Simulation summary

α-cristobalite SiO2(101) with a surface NH2 density of 4.9 nm⁻², reaction N-H* + HfCl4 → N-HfCl3* + HCl, cell footprint 1.63 nm², gas pressure set to 10 Pa by transition-state theory on r2SCAN+rVV10 (remark: this method missed its lab check on sticking probabilities; the slab has a lower form; the surface is metastable, as it has a lower form) -> Arrhenius activation energy of the surface reaction starting from the adsorbed state at 250 °C 1.05 eV, log10 of the forward prefactor in s⁻¹ at 250 °C, with the adsorbed state as the initial state 11.6, log10 of the forward rate constant from the adsorbed state (s⁻¹) at 250 °C 1.5, log10 of the reverse rate constant in s⁻¹ at 250 °C 11.9, log10 γ (γ = reaction probability per collision) at 250 °C -0.7